First-principles data

1. LaB6 [Pm-3m], Ca substituting for La, 1 in 8: GGA-PBEsol DOS near EF (about ±0.4 eV) 0.129 states/eV per atom
2. PtCu2Al2, film, in (001) orientation,, ~13 Å slab cut parallel to {110} of the tetragonal parent structure, with Ag occupying the outermost Cu sites: AM05 DOS near EF (about ±0.2 eV) 0.313 states/eV per atom
3. Sr [Im-3m]: LDA (VWN) DOS near EF (about ±0.4 eV) 1.254 states/eV per atom
4. HfNi2Si2 [I4/mmm], (100) surface, 5.6 Å film: GGA-PBEsol DOS near EF (about ±0.2 eV) 0.751 states/eV per atom
5. KSbO3 [R-3], (10-11) surface, 13.6 Å film: r2SCAN+D3(BJ) (remark: doubtful: it includes the strain energy of another functional's geometry) surface formation energy 0.9 J/m^2
6. La3In, film, in (111) orientation,, ~9 Å thick, outermost In replaced by Al: optB88-vdW workfunction 3.3 eV
7. TiO2-II [Pbcn]: MACE-MPA-0 (machine-learned potential) formation energy -3.2 eV/atom [experiment: TiO2 (phase not stated): formation enthalpy -944 kJ/mol (298 K)]
8. ordered Sc0.5In0.5N [C2/m], S substitutional on N (next to 2 In and 4 Sc), sublattice concentration 1/16: vdW-DF-cx calculated width of the largest electronic gap close to EF 1.400 eV, calculated gap between the highest occupied and lowest unoccupied levels 0.000 eV
9. YCo2Ge2 [I4/mmm], Si substitutional on Ge, sublattice concentration 1/10: optB86b-vdW DOS near EF (about ±0.4 eV) 0.663 states/eV per atom
10. MnS(110) [Fm-3m], 8.5 Å thick layer: PET-OMat-S (machine-learned potential) surface formation energy 0.8 J/m^2
11. rock-salt TiC(110) [Fm-3m], 9.1 Å thick layer: GGA-PBE DOS near EF (about ±0.2 eV) 0.391 states/eV per atom
12. Si12ON15 [Pm]: GGA-PBEsol unit-cell edge length a 7.639 Å, unit-cell edge length b 5.850 Å, lattice constant c 7.640 Å
13. wurtzite GaP(10-10) [P63mc], 6.7 Å thick layer: PBE+D3(BJ) E_vac − E_CBM 3.7 eV [experiment: GaP (cubic, F-43m): electron affinity 4 eV]
14. Hg2MgSTe2 [Imm2]: PET-MAD-S 1.6+D3(BJ) (machine-learned potential) average volume per atom 31 A^3/atom
15. α-cristobalite SiO2 [P41212], neutral O vacancy, 24-atom cell: DFT-LDA average outward relaxation of the first-neighbor shell around the defect -0.281 Å, maximum host-atom displacement 0.976 Å
16. ordered Sn0.75Si0.25C [P-43m], P substitutional on Sn, sublattice concentration 1/12: GGA-PBE unit-cell edge length a 4.852 Å, average of the 4 shortest interatomic distances from the doping site 1.868 Å, atomic volume change ΔΩ/Ω0 -2.987 %
17. ordered In0.5Ga0.5BN2 [I-4], neutral vacant B site (site 2 of 2), 32-atom cell, μi = μi(pure element): WC (remark: doubtful: it includes the strain energy of another functional's geometry) formation enthalpy 8.1 eV
18. HfZrTiGeO8 [P2]: GGA-PBEsol bulk modulus K 188 GPa
19. LiBO2 [P21/c], neutral Li vacancy, 32-atom cell, from the pure elements: GGA-PBEsol formation enthalpy 5.4 eV
20. ordered Sn0.5Ge0.5O2 [Cmmm]: r2SCAN+rVV10 average volume per atom 11 A^3/atom
21. CoPt, film, in (11-20) orientation,, ~8 Å slab cut parallel to {110} of the cubic parent structure, with Ni occupying the outermost Co sites: optB88-vdW net magnetic moment μ 0.9 Bohr magnetons per atom
22. GeSi2 [P3m1], neutral vacant Si site (site 3 of 8), Si-rich limit, 36-atom supercell: DFT-LDA formation enthalpy 2.8 eV
23. beta-GaSe, two-dimensional structure, 1L nanosheet: DFT-LDA (remark: doubtful: it includes the strain energy of another functional's geometry) formation energy -0.5 eV/atom
24. ordered Li4Si0.5Ge0.5O4 [Amm2]: GGA-PBE average ε∞ 2.850, n∞ (orientational average) 1.688
25. ordered Cd0.25Hg0.25Zn0.5S [P3m1]: GGA-PBE average volume per atom 23 A^3/atom
26. NaAgSc2Te2Se2 [P4/mmm]: MS2 (remark: doubtful: it includes the strain energy of another functional's geometry) excess enthalpy over a mechanical mixture of P4/mmm NaAgSc2Te4 and P4/mmm NaAgSc2Se4 17.91 meV/atom
27. thortveitite-type Y2Si2O7, Ge substitutional on Si, sublattice concentration 1/6: vdW-DF-C09 (remark: doubtful: it includes the strain energy of another functional's geometry) ΔE_sub 3.9 eV
28. GeO2 [C2/m], (001) surface, 6.4 Å film: PET-MAD-S 1.6 (machine-learned potential) surface formation energy 0.4 J/m^2
29. alpha-Si3N4, Ga substitutional on Si (site 2 of 2), sublattice concentration 1/12: GGA-PBE (remark: doubtful) total spin magnetic moment of the cell 0.499 μB, maximum local spin moment 0.081 μB
30. FeSi-type RuSi(001), 21.3 Å thick layer: r²SCAN surface formation energy 2.3 J/m^2
31. InGaS2 [Pmn21]: GGA-PBEsol bulk modulus K 35 GPa
32. NaYBi [I4/mmm]: GGA-PBE average volume per atom 30 A^3/atom